Calculated properties

formula	space group	system	method	result	expt.
1T-SnSSe	-	at 1.5 GPa	PBE+D3(BJ)	lowest ω<sub>opt</sub>(Γ) (< 0 if imaginary) 148.6 1/cm	-
Li<sub>3</sub>Al intermetallic	I4/mmm	-	PET-MAD-S 1.6 (machine-learned potential)	lowest ω<sub>opt</sub>(Γ) (< 0 if imaginary) 228.0 1/cm	-
Fe<sub>3</sub>Pt<sub>5</sub> intermetallic	Pm	-	EAM (force field)	lowest ω<sub>opt</sub>(Γ) (< 0 if imaginary) 56.72 1/cm	-
Ta<sub>4</sub>RhAl<sub>11</sub> intermetallic	C222	-	MACE-MPA-0 (machine-learned potential)	lowest ω<sub>opt</sub>(Γ) (< 0 if imaginary) 57.30 1/cm	-
palladium mercury nickel oxide (Pd<sub>2</sub>HgNiO<sub>4</sub>)	C2/m	-	MACE-MPA-0 (machine-learned potential)	lowest ω<sub>opt</sub>(Γ) (< 0 if imaginary) 72.06 1/cm	-
MoSiC2	P3m1	-	r2SCAN	lowest ω<sub>opt</sub>(Γ) (< 0 if imaginary) 165.8 1/cm	-
Sr2SeSO6	Pm	-	SevenNet-l3i5 (machine-learned potential)	lowest ω<sub>opt</sub>(Γ) (< 0 if imaginary) 45.79 1/cm	-
PbSrTi2O6	P4/mmm	-	PBE	lowest ω<sub>opt</sub>(Γ) (< 0 if imaginary) -162.2 1/cm; one-third of the trace of the high-frequency dielectric tensor 7.327; directionally averaged long-wavelength refractive index 2.707	Pb0.5Sr0.5TiO3 (alloy): refractive index 2.27 (film, at 532 nm)